- F(ads) on the (Si,Ti)-terminated (210) face of TiSi, axes b < c < a, the most weakly bound atom of an adsorbed layer of 10.3 F atoms/nm² (10 per cell), with the others left on the surface, most stable site: rev-vdW-DF2 (remark: metastable, as a structure with a displaced host atom lies lower) vertical position of F above the clean surface's outermost atoms 0.96 Å, d<sub>min</sub>(F–Ti) 2.02 Å, distance between F and its nearest F neighbour in the adsorbed layer 2.52 Å, Bader effective charge of F -0.71 e